Simulation summary

compound, space group, case, method, remark, result
Ca2Hf7O16, "R-3, rhombohedral", "V_{O} defect, 6c position, (x, y, z) = (0, 0, 0.43), growth chemical potentials minimizing the defect's E_form", r²SCAN with HSE06 band edges, further charges may be stable, formation energy with Fermi level in mid gap -1.62 eV
BaF6GaIn, "P3m1, trigonal", Ba_{In} defect, r²SCAN with HSE06 band edges, -, unpaired electrons (charge +1) 0.00; unpaired electrons (charge 0) 1; unpaired electrons (charge -1) 0.00
wolframite-type iron(III) niobate(001) slab, -, 2 O termination above FeNb, r²SCAN+U, -, moment within spheres of topmost atoms (Fe) 3.89 μB
NbO8Ti3(100) slab, "P2/m, monoclinic", "a half layer of O termination above a half layer of Ti, a half layer of O and O", r²SCAN+U, -, tensile surface stress averaged over directions -0.1 N/m
CaB4O7, Pmn21, "Cl on O's site, site 2a at 0 0.78 0.6, in the growth that favours it most", r²SCAN with HSE06 band edges, further charges may be stable, formation energy with Fermi level in mid gap 3.96 eV
Na2O3Ru(010) slab, "C2/c, monoclinic", "Na3RuO4 termination above 2 O, from the bulk band edges", DFT-r2SCAN, -, ionization potential 3.2 eV
F11Rh2Sr(110) slab, "I4/mcm, tetragonal", "RhF4 termination above F, from the bulk band edges", DFT-HSE06, -, electron affinity 6.0 eV
Cl6Cu2Rh, "P-1, triclinic", -, r²SCAN+rVV10, -, site moments (Cu) 0.30 μB; site moments (Rh) 0.09 μB